A neutral vacancy on the bismuth sublattice in La2AgBi (P4/mmm) (32-atom supercell) was studied in r²SCAN, where its average displacement of first-nearest-neighbor atoms away from the defect site equals -0.040 Å and its maximum displacement of a host atom from its unrelaxed position equals 0.141 Å.
Within r²SCAN, a neutral interstitial nitrogen atom in La5Sn3Cl (P63/mcm) (36-atom supercell) is found to have a maximum displacement of a host atom from its unrelaxed position of 0.253 Å.
Within GGA-PBEsol, rhodium incorporated on the magnesium sublattice in wurtzite MgTe (1 out of 18) (remark: doubtful) is found to have a computed width of the largest electronic gap close to EF of 1.061 eV. Experiment gives undoped MgTe (β, wurtzite, P63mc) a band gap of 3.49 eV (direct).
A neutral O vacancy (site 2 of 3) in SrIrCuO5 (C2/c) (32-atom cell) was studied in r²SCAN, where its density of states N(E) averaged over approximately EF ± 0.4 eV equals 0.447 states/eV per atom, its spin polarization around the Fermi energy equals -9.68 %, its M_tot per cell equals 5.907 μB and its largest local spin magnetic moment μ_spin equals 0.968 μB.